Crystal & Symmetry & System & Theory & Result \\
\hline
In2Ga2AlP5 & R3m & - & AM05 & energy of formation -0.32 eV/atom \\
Ge$_{3}$Pb$_{5}$ & P$\bar{4}$3m & - & PET-OMAD-S (machine-learned potential) & shear modulus (Hill average) 11.67 GPa; Young's modulus (Hill average) 31.69 GPa; elastic constant C11 47.82 GPa; elastic constant C12 31.61 GPa; elastic constant C44 14.91 GPa; Poisson's ratio (Hill average) 0.357 \\
Nb$_{2}$Pd & Fmmm & (100)-plane biaxial strain: +1% & r2SCAN+rVV10 & volume 16.7 Å³/atom \\
FrCsAgTlCl$_{6}$ & F$\bar{4}$3m & - & PET-MAD-S 1.6 (machine-learned potential) & shear modulus (Hill average) 15.65 GPa; Young's modulus (Hill average) 40.91 GPa; elastic constant C11 60.45 GPa; elastic constant C12 22.69 GPa; elastic constant C44 13.81 GPa; Poisson's ratio (Hill average) 0.307 \\